{"formula": "BiCuTe₂", "sg": "P3m1", "xc": "r2SCAN+rVV10", "crystal density [g/cm3]": 7.53, "formation energy ΔEcp relative to the most competing phases [meV atom⁻¹]": 42, "atomization energy per atom [eV/atom]": 3.07}
{"formula": "Mn₂VAl", "sg": "Fm-3m", "xc": "r2SCAN meta-GGA", "crystal density [g/cm3]": 5.61, "formation energy ΔEcp relative to the most competing phases [meV atom⁻¹]": -32, "atomization energy per atom [eV/atom]": 4.03, "DOS at EF [per eV per atom]": 0.42}
{"formula": "Zn₂AlO₂N", "sg": "Cmc2₁", "xc": "r2SCAN meta-GGA", "crystal density [g/cm3]": 5.00, "formation energy ΔEcp relative to the most competing phases [meV atom⁻¹]": 10, "atomization energy per atom [eV/atom]": 4.53}
{"formula": "α-Al₂O₃", "sg": "R-3c", "experiment": "density = 3.9 g/cm³ (trigonal), cohesive energy = 6.34 eV per atom (corundum)", "xc": "r2SCAN meta-GGA", "crystal density [g/cm3]": 3.98, "atomization energy per atom [eV/atom]": 6.45}